{"formula": "elementary step CH2CHO* + O* → CH2CO* + OH* on Mo(110)", "xc": "RPBE//rev-vdW-DF2", "ETS − EIS, with the reactants adsorbed separately as the initial state [eV]": 1.64}
{"formula": "polar Pca2₁ phase of HfO2 with 12.5 cat.% La and 12.5 cat.% Ta", "case": "0 GPa, Hf24La4Ta4O64 quasirandom supercell, single configuration, single domain, 1-axis on the long axis, 3-axis on the polarization vector as defined from cubic fluorite", "xc": "PBEsol", "remark": "not checked against measurements; the polar phase is strongly distorted; uncertain, as one strain is very soft", "33 component of the piezoelectric strain tensor d [pm/V]": -7.8, "31 component of the piezoelectric strain tensor d [pm/V]": -11.8, "32 component of the piezoelectric strain tensor d [pm/V]": -0.3, "15 component of the piezoelectric strain tensor d [pm/V]": -15.3, "24 component of the piezoelectric strain tensor d [pm/V]": 9.5}
{"formula": "methylated amorphous SiO2 as a model for SiOCH, with 2.8 Si–CH3 nm⁻² and 1.4 OH nm⁻²", "case": "reaction OH* + EtOH → OEt* + H2O (EtOH = ethanol), 1.45 nm² slab cell, gas phase at 10 Pa", "xc": "transition-state theory on ωB97M-V//r2SCAN+rVV10", "remark": "r2SCAN+rVV10 missed its lab check on sticking probabilities; one patch of a glass that a learned potential made; the slab may have a lower form; with estimated vibrations", "Ea(from adsorbed state, 250 °C) in the Arrhenius rate law [eV]": 1.24, "base-10 logarithm of the unimolecular rate constant from the adsorbed state in s⁻¹ at 250 °C": -0.3, "log10 of the rate constant of the reverse reaction in s⁻¹ at 250 °C": 3.0, "base-10 logarithm of the reactive sticking coefficient, 250 °C": -10.4}
{"formula": "free-standing (101) slab of tetragonal (P42/nmc) Hf0.5Zr0.5O2 with 6 cation layers", "case": "indexed on a 3.6 × 3.6 × 5.2 Å cell, Hf and Zr in alternate planes, bare, doped with 2 N for O and 1 O vacancy per 45 Å² cell, dopants in the outermost cation layer", "xc": "r2SCAN+rVV10", "remark": "this method missed its lab check; the doped film is only metastable; the doped film is only metastable with the dopants in the middle", "segregation energy relative to the middle of the film (negative if favorable) [eV per N]": -0.340}
{"formula": "Si", "case": "Ni_{Si}, net charge -2, S = 1 spin state, roughly trigonal (C_3v)", "xc": "PBEsol on HSE06 geometries", "total nickel spin population [electrons]": 0.62, "total silicon spin population [electrons]": 1.38}
{"formula": "polar Pca2₁ phase of Hf0.5Zr0.5O2 with 6.25 cat.% Al and 6.25 cat.% Ta", "case": "fully relaxed, single Hf14Zr14Al2Ta2O64 SQS", "xc": "LDA", "remark": "not checked against measurements", "lattice parameter a [Å]": 5.193, "lattice constant b [Å]": 4.958, "unit-cell edge c [Å]": 4.990}
{"formula": "diffusion of the Ni self-interstitial along the coincidence interface of NiAl(110) with Ru(0001)", "case": "8:15 surface unit cells, twist angle 30°, in-plane strain in Ru of -0.2% and -2.2%", "xc": "PBEsol", "remark": "the same calculation in r2SCAN missed its lab check; an idealized interface; a path might leave an antisite behind; may depend on the cell's width", "excess migration barrier over bulk for the easiest direction [eV]": 0.91, "migration barrier in the easiest direction minus the bulk's, plus the segregation energy [eV]": -1.07}
{"formula": "gas-phase reaction NbCl5 + HF → NbFCl4 + HCl", "xc": "CCSD(T)//PBE0-D3(BJ)", "remark": "not checked against measurements; the barrier from the reactants' complex may be much higher", "apparent enthalpy barrier of the single step at 298 K, relative to infinitely separated reactants [kJ mol⁻¹]": 8.3}
{"formula": "Si dangling bond (backed by two Si and one Ge) with N in place of the Si near the interface of HfO2/SiO2 on Si0.75Ge0.25(001) strained to Si", "case": "d = 0.5 Å into Si0.75Ge0.25, measured from interface 1 (SiO2 on the upper (001) face of Si0.75Ge0.25)", "xc": "r2SCAN", "remark": "one site in one model; shallow levels aren't counted", "equilibrium defect charge state across the full band gap of Si0.75Ge0.25 [e]": 0.00}
{"formula": "amorphous indium gallium zinc oxide with an atomic ratio of In:Ga:Zn = 2:1:1", "case": "In atom (neighbours O at 2.11, 2.13, 2.16, 2.18 and 2.34 Å; nearest metal Zn at 2.96 Å; 2.08 Å from the defect) with the most spin in its sphere at an O vacancy (charge +1; the missing O was bonded to 3 In and 1 Zn; nearest metals In at 2.1 Å, Zn at 2.2 Å, In at 2.2 Å, In at 2.6 Å and Ga at 3.3 Å)", "xc": "r2SCAN", "remark": "not checked against measurements; a learned potential made the glass; it may ionize in a larger cell; this method's Ga and In couplings were 30 to 70% too small in two measured radicals; the isotropic part lacks core polarization; this form is never the stable one in HSE06", "¹¹⁵In Fermi contact hyperfine coupling [MHz]": 1557, "weakest principal hyperfine coupling to the indium-115 nucleus [MHz]": 1515, "principal ¹¹⁵In hyperfine coupling constant of intermediate magnitude [MHz]": 1516, "principal value of A(¹¹⁵In) with the largest magnitude [MHz]": 1641}
{"formula": "clean Rh(111)", "case": "reaction BuSH → SBu* + H* (by S-H scission; BuSH = butanethiol), lateral cell area: 0.99 nm²", "xc": "RPBE//r2SCAN+rVV10", "remark": "not checked against measurements; its electronic state is in doubt; r2SCAN+rVV10's magnetism here may be an artefact", "E(adsorbed products) − E(separated reactants), with the surface annealed [eV]": -1.29}
{"formula": "clean W(110)", "case": "reaction CoCp(CO)2 → Co(C5H5)(CO)* + CO* (CoCp(CO)2 = dicarbonyl(cyclopentadienyl)cobalt), 1.13 nm² slab cell, gas phase at 10 Pa", "xc": "transition-state theory on r2SCAN+rVV10", "remark": "this method missed its lab check on sticking probabilities; an upper limit; no saddle was found; the adsorbed molecule has a nearly broken bond", "log10 of the site-normalized net reaction rate in s⁻¹ at 150 °C, with competing channels neglected": 4.3, "log10 of the site-normalized net reaction rate in s⁻¹ at 250 °C, with competing channels neglected": 4.2, "log10 of the site-normalized net reaction rate in s⁻¹ at 350 °C, with competing channels neglected": 4.2, "log10 of the site-normalized net reaction rate in s⁻¹ at 450 °C, with competing channels neglected": 4.2}
{"formula": "Ca–Cd pair (neutral atoms, isolated)", "case": "lowest electronic state found, relative to the separated-atom limit", "xc": "scalar-relativistic r2SCAN", "remark": "not checked against measurements", "interaction energy at a separation of 1.2 Å [eV]": 63.42, "interaction energy at a separation of 1.3 Å [eV]": 43.65, "interaction energy at a separation of 1.4 Å [eV]": 30.36, "interaction energy at a separation of 1.5 Å [eV]": 21.41, "interaction energy at a separation of 1.6 Å [eV]": 15.34, "interaction energy at a separation of 1.8 Å [eV]": 8.281}
{"formula": "Cu", "sg": "Fm-3m", "case": "substitutional Mo-S pair (both on Cu sites), 108-site supercell, 3.92 Å apart, on lattice sites 3.57 Å apart, sharing no host neighbours", "xc": "r2SCAN", "closest S-Cu contact [Å]": 2.40, "offset Δr(S) from the lattice site [Å]": 0.29}
{"formula": "GaInZnO4", "sg": "R3m", "case": "Be_{Ga}, ordered cell, defect charge -1", "xc": "HSE06", "remark": "its small supercell probably lowers the symmetry", "smallest eigenvalue of the on-site force-constant matrix of Be [eV/Å²]": 9.3, "Be self-force constant in the principal direction of intermediate stiffness [eV/Å²]": 9.3, "largest eigenvalue of the on-site force-constant matrix of Be [eV/Å²]": 14.2}
{"formula": "clean Ir(111)", "case": "surface Ir atom (bonded to H and 9 Ir, and to Al of the adsorbate; 0.1 Å above the adsorbate-free surface's top heavy atom) beside reacted AlHMe2 (split into CH3Al (on Ir), H (on Ir) and CH3 (on Ir)), coverage 0.98 × 10¹⁴ cm⁻²", "xc": "PBEsol ΔSCF on r2SCAN+rVV10 geometries", "remark": "its lab check passed, but had no case like this; other products may be lower", "Ir 4f7/2 core-electron binding energy (CEBE) from EF on a scale anchored to one measured line [eV]": 60.65, "Ir 4f7/2 CLS relative to the substrate component [eV]": -0.15}
{"formula": "rock-salt TiC", "sg": "Fm-3m", "case": "Zn_{Ti}", "xc": "r2SCAN", "remark": "not checked against measurements", "Ω_rel [Å³]": 1.9, "slope of the defect formation energy versus biaxial strain in the (001) plane (tensile positive) [meV/%]": -46, "dE_f/dε (uniaxial stress ∥ [100], tensile ε > 0) [meV/%]": -18}
{"formula": "reaction AlH3(N(CH3)3)* → AlH2(N(CH3)3)* + H* on Al-terminated RuAl(100) precovered with 2.5 acac per nm²", "case": "1.61 nm² cell, acac: acetylacetonate", "xc": "rev-vdW-DF2", "TS Al···H distance (bond cleavage) [Å]": 3.32, "TS imaginary mode frequency with a frozen slab (absolute value) [cm⁻¹]": 209, "Bader charge on the adsorbate in the transition state (net) [e]": -0.44, "ZPE(TS) − ZPE(reactant state) [eV]": -0.10}
{"formula": "amorphous In-Zn oxide (In:Zn = 1:3)", "case": "H atom (of a hydroxyl; nearest O at 0.996 and 1.75 Å; its O has Zn at 1.98 Å (which has 4 O), In at 2.17 Å (5 O), Zn at 2.33 Å (5 O)) at interstitial H (charge +1; as a hydroxyl; nearest metals Zn at 2.5 Å, In at 2.6 Å, Zn at 2.6 Å, Zn at 2.6 Å and Zn at 2.6 Å)", "xc": "HSE06 on r2SCAN geometries", "remark": "such values missed their lab check, which had only other elements; a learned potential made the glass", "²H quadrupole coupling constant C_Q [MHz]": 0.206, "quadrupolar asymmetry parameter ηQ": 0.04}
{"formula": "the gas-phase dissociative ionization e⁻ + IrI(CO) → IrI⁺ + CO + 2 e⁻", "xc": "B2GP-PLYP-D3(BJ)//ωB97X-D3(BJ)", "remark": "not checked against measurements; a ground state's spin is unsure", "thermochemical reaction threshold ΔE(0 K) [eV]": 11.04}
{"formula": "TiN", "sg": "Fm-3m", "case": "bound F–vacancy pair, with the vacancy on the Ti site,, 3 Ti and 4 N around the fluorine atom", "xc": "r2SCAN", "closest F-Ti contact [Å]": 2.09, "closest F-N contact [Å]": 2.10, "off-centre distance of fluorine from the closest ideal titanium site (vacated) [Å]": 1.03}
{"formula": "unimolecular gas-phase decomposition of GaF(OH) to GaF + OH", "xc": "ωB97M-V//ωB97X-D3(BJ)", "remark": "not checked against measurements", "bond dissociation energy (BDE) at 0 K [eV]": 1.80}
{"formula": "K–Kr pair (neutral atoms, isolated)", "case": "lowest electronic state found, relative to the separated-atom limit", "xc": "scalar-relativistic ωB97M-V", "remark": "not checked against measurements", "interaction energy at a separation of 2 Å [eV]": 5.740, "interaction energy at a separation of 2.2 Å [eV]": 2.962, "interaction energy at a separation of 2.4 Å [eV]": 1.514, "interaction energy at a separation of 2.6 Å [eV]": 0.776, "interaction energy at a separation of 2.8 Å [eV]": 0.406, "interaction energy at a separation of 3 Å [eV]": 0.223}
{"formula": "the gas-phase reaction [Ba(NEt2)2]2 → 2 Ba(NEt2)2", "xc": "r2SCAN-D4//PBE0-D3(BJ)", "remark": "not checked against measurements", "dissociation enthalpy at 298 K [kJ mol⁻¹]": 182.5}
{"formula": "Cl-segregated Rh(111)/TiN(001) coincidence interface", "case": "solute coverage 1 atom per 1.00 nm², 16:11 coincidence cell, 4.3° rotation, TiN strained 2.4% and -0.8%", "xc": "PBEsol", "remark": "the same calculation in r2SCAN missed its lab check; an idealized interface, with no sites tried inside the TiN", "effect of solute on work of separation, per solute atom, Rice-Wang (positive = cohesion-enhancing, negative = embrittling), TiN-side fracture surface carrying the solute [eV]": -3.19}
{"formula": "BPSG with an atomic ratio B:P:Si = 3:2:14 (modeled as Si28B6P4O75)", "case": "reaction P-O + H2O → P-OH + H-O of one molecule with one P-O bond, at one 1.58 Å bond selected for low product energy, attacked P coordinated by 4 O, leaving O by 1 P and 1 Si, P–O–Si angle 122°", "xc": "rev-vdW-DF2 on r2SCAN+rVV10 geometries", "remark": "the same calculation in r2SCAN+rVV10 missed its lab check on reaction energies; the glass is a bond-switching model; other bonds change too", "reaction energy relative to the gas-phase molecule and the pristine glass (negative = exothermic) [eV]": -0.67}
{"formula": "O vacancy in the vicinity of the a-In2O3/a-HfO2 interface", "case": "0.7 Å into the amorphous HfO2 from interface 2, total charge 0, reaction: the O vacancy + H2 → 2 H on its cations", "xc": "r2SCAN + harmonic transition-state theory", "remark": "one path at one site in one model; the H2 is bound to the site; more than one step, with one saddle converged; only H's modes are counted; no tunnelling; not checked against measurements", "H/D KIE for the reverse step at 125 °C": 2.0, "H/D KIE for the reverse step at 400 °C": 1.6}
{"formula": "monolayer penta-PdSe2 (free-standing) containing Ir_Pd", "xc": "r2SCAN+rVV10", "most stable charge state for EF at midgap [e]": 0.00}
{"formula": "wet-etch step in which aqueous NH2O⁻ breaks the Si-O bond of the SiO2 cluster model Si(OSiH3)2(OH)-OSiH3", "case": "explicit solvation by 3 further H2O, 1 mol dm⁻³ etchant, by an associative mechanism", "xc": "ωB97M-V/SMD//B3LYP-D4", "remark": "this method missed its lab check", "ΔG(separated reactants → adduct IM3) at 25 °C [kJ mol⁻¹]": -12.0, "G_rel of the 4th TS (Si–O bond-breaking step, 25 °C, separated reactants as reference) [kJ mol⁻¹]": 24.8, "Gibbs free energy of the product complex relative to the separated reactants at 25 °C [kJ mol⁻¹]": -13.7}
{"formula": "H-precovered Si0.75Ge0.25(001)-(2×1), reaction site excepted, under −1.0% epitaxial strain to match Si", "case": "reaction Ge2H6(g) → GeH3* + GeH3* (dissociative adsorption; GeH3 goes to the Ge atom and GeH3 to the Si atom) at the two atoms of one dimer (bare Si and bare Ge), 2.36 nm² slab cell", "xc": "rev-vdW-DF2//r2SCAN+rVV10", "remark": "not checked against measurements; one random arrangement of the alloy; other bonds change too; the product isn't quite the equation's", "reaction energy relative to the separated reactants [eV]": -0.95}
{"formula": "added fluorine atom in amorphous Ti35Al15N50", "case": "ensemble average over cells, no zero-point contribution", "xc": "PBEsol on rescaled r2SCAN geometries", "remark": "not checked against measurements; the glass itself settled at a saddle, which makes this unsure; a most stable site has a host atom moved to another place, and a lower one may have been missed; for H in metallic glasses such barriers are mostly above the measured ones; a learned potential made the glass", "diffusion activation energy [eV]": 2.59}
{"formula": "the gas-phase dissociative electron attachment e⁻ + Rh(OH)2 → Rh(OH) + OH⁻", "xc": "ωB97M-V//ωB97X-D3(BJ)", "remark": "not checked against measurements", "thermochemical reaction threshold ΔE(0 K) [eV]": 1.52}